Calculated properties

At the DD-PBE0 on HSE06 geometries level, Tc on the Ga site in wurtzite GaN (space group P63mc) (charge +2, spin 1, about C3v symmetry, nucleus: Ga with 4 N at 1.92 to 2.04 Å, 3.21 Å from the atom with the most spin, mean of 3 alike) shows an e²qQ/h for ⁶⁹Ga of 31.5 MHz and an integrated spin magnetization in the atom's Voronoi volume of 0.013 electrons.
At the rev-vdW-DF2 level, the band of the symmetric N-H stretch of hydrogen-bonded NH2 bonded to Si (one mode per cell) at the reacting site after the step N-H* + HfCl4 → N-HfCl3* + HCl on Si₃N₄ (amorphous, surface NH₂: 4.3 nm⁻², surface NH: 4.3 nm⁻²) (1.2 nm² per periodic cell) (remark: such values missed their lab check in r2SCAN+rVV10; one small patch, and a learned potential made the glass; the product may have lower forms) shows a ν̃_harm of 3375 1/cm.
According to optB88-vdW//rev-vdW-DF2, N2 adsorbed on Ir(111) precovered with 1.9 hfac per nm² (1.61 nm² cell, hfac: hexafluoroacetylacetonate) (remark: the same calculation in rev-vdW-DF2 missed its lab check on clean surfaces) has an adsorption energy ΔE_ads (exothermic negative) of -0.47 eV.
At the PBEsol level, the band of the antisymmetric C-H stretch of CH2 bonded to C and three Ru (one mode per cell) at the reacting site after the step ZnEt* → Zn* + Et* (earlier: ZnEt2 dissociates at its bond to Et) on uncovered (0001) face of ruthenium (1.0 nm² per periodic cell) (remark: such values missed their lab check in r2SCAN+rVV10; the product may have lower forms) shows a ν̃_harm of 2192 1/cm.
According to r2SCAN ΔSCF on r2SCAN+rVV10 geometries, an N atom (bonded to 2 C and Zr; one of 3 alike) of intact adsorbed Zr(NMe2)4 on α-cristobalite SiO₂(101) at a surface fluorine coverage of 4.9 nm⁻² (adsorbate coverage of 0.61 per nm²) (remark: not checked against measurements; at best metastable, as a reacted form is lower) has a ΔBE(N 1s) relative to N bound to 2 C and Zr in Zr(NMe2)4(g) of 0.69 eV, a N 1s initial-state CLS (vs. N bonded to 2 C and Zr in gas-phase TDMAZr) of 1.24 eV and a relaxation contribution to the N 1s BE shift relative to N bonded to 2 C and Zr in the free Zr(NMe2)4 molecule of -0.55 eV.
According to RPBE//rev-vdW-DF2, the reaction Ti(CH3)Cp2* → Ti(CH3)(Cp)* + (Cp)* on Si/Ti-terminated C54-TiSi2(131) (axes a < b < c) (remark: this method puts whole depositions too far uphill; an adsorbate's ring lies on the surface, and has nearly left its metal) has an energy change of the surface reaction, each species adsorbed on its own of -1.60 eV.
At the HSE06 ΔSCF on r2SCAN+rVV10 geometries level, an Al atom (in CH3AlCl; bonded to C and Cl, and to 3 O of the surface) of the adsorbed product of the step O-H* + AlMe2Cl → O-AlMeCl* + CH4 on hydroxylated m-ZrO₂(001) at a bridging OH coverage of 7.5 nm⁻² (adsorbate coverage of 0.93 per nm²) (remark: not checked against measurements; the product may have lower forms) shows a ΔBE(Al 2p3/2) vs. Al bonded to 2 C and Cl in AlMe2Cl(g) of -2.00 eV.
According to r2SCAN+rVV10, a single Zr adatom on Ni(100) (remark: this method missed its lab check on barriers; the adatom is metastable, as it's lower once it enters or rearranges the surface) has an Ed (hopping, easiest direction) of 0.491 eV.
According to HSE06, the Coᵢ defect in alpha-Al₂O₃ (space group R3̄c, rhombohedral) (charge 0, spin 1/2, about C1 symmetry, nucleus: Al with 5 O at 1.81 to 2.22 Å and 1 Co at 2.07 Å, 2.07 Å from the atom with the most spin) (remark: this charge is never the stable one) has a ²⁷Al CQ of -18.6 MHz, a η_EFG of 0.07, an integrated spin magnetization in the atom's Voronoi volume of -0.088 electrons, a PAW-sphere s spin population of the atom of -0.039 electrons, a p contribution to the site's PAW-sphere spin magnetisation of -0.030 electrons and an atomic d spin population ρd (PAW sphere) of -0.006 electrons.
At the optB86b-vdW on r2SCAN geometries level, solute La atoms in cubic CoSi₂ (space group Fm3̄m, cubic) (element-rich limits at μi = μi(pure element) or where a vacancy formation energy reaches zero, other compounds neglected) (remark: the same calculation in r2SCAN missed its lab check; this route is in doubt) shows an activation energy for Si-vacancy-mediated diffusion at equilibrium under Co-rich conditions, referenced to the most stable site of 1.19 eV and an equilibrium activation energy Q for diffusion via Si vacancies in the Si-rich limit, measured from its lowest-energy site of 1.86 eV.
According to r2SCAN+rVV10, the reaction Br* + H* → HBr(g) (recombinative desorption) at the two atoms of one dimer (Ge-Br and Ge-H) on otherwise Cl-saturated Ge(001)(2×1) (in-plane supercell area 2.56 nm²) (remark: not checked against measurements) has a reaction energy to the separated products of 2.16 eV, a ΔE(ads. products), pre-desorption reaction energy of 1.54 eV and a desorption energy of the gas-phase product of 0.61 eV.
At the r2SCAN level, solute Ga atoms in orthorhombic TiSi (space group Pnma, orthorhombic) (element-rich limits at μi = μi(pure element) or where a vacancy formation energy reaches zero, other compounds neglected) (remark: this method missed its lab check) shows an activation energy for Si-vacancy-mediated diffusion at equilibrium under Ti-rich conditions, referenced to the most stable site of 4.21 eV and an equilibrium activation energy Q for diffusion via Si vacancies in the Si-rich limit, measured from its lowest-energy site of 5.82 eV.